UPTe in No. 139 by MS-B86bl (remark: doubtful: it includes the strain energy of another functional's geometry) → formation energy -0.61 eV atom⁻¹
Be$_{2}$SnGeP$_{4}$ in No. 82 by DFT (PBEsol) → m$_{e}$* 0.33 m_0
TiTaGe in No. 139 by DFT (PBEsol) (remark: without LO-TO splitting) → maximum zone-center phonon frequency (no LO-TO splitting) 275 cm-1
FePd2Ni5 in I4/mmm, (100) surface, 3.6 Å film by PBEsol+SOC → E$_{surf}$ 2.31 J m-2
1T-hafnium ditelluride by HSE06+D3(BJ) → mean density of states in a window of roughly ±0.4 eV centred on E$_{F}$ 0.136 states/eV per atom
Ta$_{2}$Mo$_{5}$ in No. 166, (10-11) face, 3.8 Å thick film by hybrid DFT (HSE06) → calculated E$_{gap}$ 0.00 eV
Ca$_{3}$Zn$_{2}$Ga in No. 123, (1 1 0) face, 5.1 Å thick film by DFT (r2SCAN) → mean distance to the closest neighbouring atom 2.987 Å, film thickness (nucleus to nucleus) 2.935 Å, minimum interatomic distance 2.968 Å
TiVO4 in Pmc21 by DFT (LDA) (remark: doubtful: it includes the strain energy of another functional's geometry) → formation energy -2.98 eV atom⁻¹
Rh$_{2}$In$_{2}$Sn in No. 127, (1 0 0) face, 3.5 Å thick film by DFT (PBEsol) → E$_{surf}$ 1.39 J m-2
W$_{2}$Mo$_{2}$GeSi$_{7}$ in No. 8, Vac$_\text{Si}^{0}$ (next to 2 Mo, 5 Si and 3 W), supercell size: 36 atoms, reference: pure elements by hybrid DFT (HSE06) (remark: doubtful: it includes the strain energy of another functional's geometry) → E$_{f}$ 3.42 eV
TiCoPtAl in No. 119 by AM05+SOC (remark: doubtful: the average over energy may be far from the value at the Fermi level itself, and can even change the other way) → mean density of states in a window of roughly ±0.4 eV centred on E$_{F}$ 0.652 states/eV per atom
TaNbN$_{2}$ in No. 189, (10-10) face, 5.9 Å thick film by DFT (PBEsol) → workfunction 4.22 eV
Zr5NbC6 in C2/m by DFT (PBEsol) → Θ$_{D}$ (elastic) 735.3 K
W4Mo4SeSTe14 in P1 by DFT (LDA) (remark: doubtful: it includes the strain energy of another functional's geometry) → energy of mixing ΔE$_{mix}$ (reference states: W$_{2}$Mo$_{2}$SeTe$_{7}$ and W$_{2}$Mo$_{2}$STe$_{7}$, both in space group Cm) -0.372 meV atom⁻¹
TaNiGa in No. 216, Vac$_\text{Ni}^{0}$, supercell size: 24 atoms, reference: pure elements by DFT (PBEsol) → E$_{f}$ 2.80 eV
LaAg2Sn2 in I4/mmm by DFT (r2SCAN) → mean atomic volume 24.7 Å3/atom